Calculated properties

crystal  space group  case  theory  remark  result  expt.
titanium orthosilicate  C2, No. 5  -  PET-OMat-S (machine-learned potential)  doubtful  mean atomic volume 19 Å^3/atom  -
Na₆ZnSe₂S₂  Cmc2₁, No. 36  -  DFT-r2SCAN  -  mean nearest-neighbour distance of S 2.344 Å  -
ordered LiTa₀.₅Nb₀.₅O₃  R3, No. 146  neutral Nb_Li center (site 1 of 2), supercell of 40 atoms  DFT-PBEsol  doubtful: the moment doesn't fit the electron count, so bands are partly filled on this k-mesh  theoretical widest gap in the density of states around EF 2.429 eV; theoretical HOMO-LUMO gap 0.000 eV  -
Cd₂NF  R3̄m, No. 166  -  AM05  -  frequency of the lowest Γ-point optical mode (negative values denote imaginary frequencies) 104.5 cm^-1  -
Cd₂AlNbS₆ (cadmium aluminum niobium sulfide)  R3, No. 146  -  DFT-PBE  -  cell length a 6.395 Å; unit cell dimension c 18.40 Å  -
TaSiC2  P63mc  -  DFT-PBEsol  -  elastic tensor component C33 348.2 GPa; elastic tensor component C44 69.46 GPa  -
WC-type tantalum carbide (112̄0) surface  -  9.1 Å thick film  DFT-PBEsol  -  ⟨dNN⟩ 2.161 Å; vertical distance between the film's topmost and bottommost nuclei 7.333 Å; shortest interatomic distance 2.035 Å  -
PbMgSe₂ (lead magnesium selenide)  R3̄m, No. 166  Sb_Mg center, 1 out of 7  DFT (LDA)  doubtful: it includes the strain energy of another functional's geometry  ΔE_sub 2.9 eV  -
TiW₄ intermetallic  C2/m, No. 12  (100)-oriented surface, 6.5 Å thick film  DFT-PBE  -  electronic density of states near the Fermi level (within about 0.2 eV) 1.261 states/eV per atom  -
SnPtS₂Se₂  P2/m, No. 10  freestanding sheet, 3-layer slab  rev-vdW-DF2  -  valence band maximum below the vacuum level 5.9 eV  -
Mg₂AsBr  R3m, No. 160  neutral V_As center, supercell of 28 atoms  DFT-PBEsol  -  average outward displacement of the defect's nearest neighbors -0.105 Å; maximum host-atom displacement 0.884 Å  -
romarchite (tin monoxide)  -  -  DFT (LDA)  -  electronic density of states near the Fermi level (within about 0.2 eV) 0.058 states/eV per atom  -
ZrSeTe  -  freestanding sheet  DFT-PBEsol  -  cell length a 3.813 Å; ⟨dNN⟩ 2.738 Å; vertical height h between the lowest and highest atoms 3.375 Å; average nearest-neighbor distance around Te (CN = 3) 2.900 Å  -
YScN₂ (yttrium scandium nitride)  C2/m, No. 12  (010)-oriented surface, 5.0 Å thick film  DFT-PBEsol  -  ⟨dNN⟩ 2.152 Å; vertical distance between the film's topmost and bottommost nuclei 3.269 Å; shortest interatomic distance 2.025 Å  -
Mg₂AgZn intermetallic  Fm3̄m, No. 225  -  PBE+D3(BJ)  doubtful: it includes the strain energy of another functional's geometry  formation energy -0.2 eV per atom  -
Al3AsSb2  Cm  neutral Al-on-Sb antisite, under -1% of biaxial strain in the (001) plane, 30-atom cell  DFT-PBE  -  theoretical widest gap in the density of states around EF 0.606 eV; theoretical HOMO-LUMO gap 0.000 eV  -
zinc germanium phosphide  P4̄m2, No. 115  neutral Liᵢ center, 32-site supercell, all Δμ = 0 relative to the elemental phases  DFT-PBEsol  -  formation enthalpy -0.1 eV  -
In₂PN  P4̄m2, No. 115  -  HSE03  -  theoretical bandgap energy 0.0 eV  -
ordered CaMo₀.₅W₀.₅O₄  I4̄, No. 82  -  DFT-PBEsol  doubtful: it includes the strain energy of another functional's geometry  ΔE_mix vs. I41/a CaWO₄ and I41/a CaMoO₄ 0.221 meV/atom  -
YAlSc₄N₆ (yttrium aluminum scandium nitride)  Cm, No. 8  -  DFT-PBE  -  ΔE_mix vs. C2/m YSc₂N₃ and C2/m AlSc₂N₃ 11.27 meV/atom  -
α-cristobalite SiO2  P41212  (001) surface, 8.8 Å film  DFT-PBEsol  -  electron affinity 4.5 eV  SiO2 (phase not stated): electron affinity 0.9 eV
cobalt  -  (111) surface slab, ca. 8 Å thick, outermost cobalt exchanged for ruthenium  PBE+rVV10L  -  net spin moment 0.7 Bohr magnetons per atom  -
CuGaI₄ (copper gallium iodide)  C2/m, No. 12  -  PBE+D3(BJ)  -  bulk modulus K 22 GPa  -
beta-gallium selenide  P6₃/mmc, No. 194  freestanding sheet, 3-layer slab  r2SCAN+D3(BJ)  -  cleavage energy Ecl 0.3 J m-2  -